{"formula": "Ba2ZnGe2O7", "sg": "P-421m", "xc": "AMSET without the carriers' screening of phonons (r²SCAN's bands fitted to HSE06's, with spin-orbit coupling)", "share of polar phonons in the pure crystal's scattering of electrons at 900 K [%]": 99, "ratio of the best axis's peak power factor with electrons at 900 K by AMSET to the worst axis's at that doping": 1.2, "peak power factor with electrons at 900 K by AMSET along the best axis [μW/(cm K²)]": 2.1, "conductivity with 10¹⁹ electrons per cm³ at 900 K by AMSET [S/cm]": 10, "mobility with 10¹⁹ electrons per cm³ at 900 K by AMSET [cm²/(V s)]": 6}
{"formula": "ZnWO4", "sg": "P2/c", "xc": "AMSET without the carriers' screening of phonons (r²SCAN's bands fitted to HSE06's, with spin-orbit coupling)", "share of polar phonons in the pure crystal's scattering of electrons at 900 K [%]": 99, "ratio of the best axis's peak power factor with electrons at 900 K by AMSET to the worst axis's at that doping": 1.6, "peak power factor with electrons at 900 K by AMSET along the best axis [μW/(cm K²)]": 2.1, "conductivity with 10¹⁹ electrons per cm³ at 900 K by AMSET [S/cm]": 2, "mobility with 10¹⁹ electrons per cm³ at 900 K by AMSET [cm²/(V s)]": 1}
{"formula": "TlUO2(HSeO3)(SeO3)", "sg": "P21/c", "xc": "AMSET without the carriers' screening of phonons (r²SCAN's bands fitted to HSE06's, with spin-orbit coupling)", "share of polar phonons in the pure crystal's scattering of electrons at 900 K [%]": 87, "ratio of the best axis's peak power factor with electrons at 900 K by AMSET to the worst axis's at that doping": 9.6, "peak power factor with electrons at 900 K by AMSET along the best axis [μW/(cm K²)]": 0.0, "conductivity with 10¹⁹ electrons per cm³ at 900 K by AMSET [S/cm]": 0.00, "mobility with 10¹⁹ electrons per cm³ at 900 K by AMSET [cm²/(V s)]": 0.0}
{"formula": "zircon-type YAsO4", "sg": "I41/amd", "xc": "AMSET without the carriers' screening of phonons (r²SCAN's bands fitted to HSE06's, with spin-orbit coupling)", "share of polar phonons in the pure crystal's scattering of electrons at 900 K [%]": 99, "ratio of the best axis's peak power factor with electrons at 900 K by AMSET to the worst axis's at that doping": 1.2, "peak power factor with electrons at 900 K by AMSET along the best axis [μW/(cm K²)]": 2.3, "conductivity with 10¹⁹ electrons per cm³ at 900 K by AMSET [S/cm]": 9, "mobility with 10¹⁹ electrons per cm³ at 900 K by AMSET [cm²/(V s)]": 6}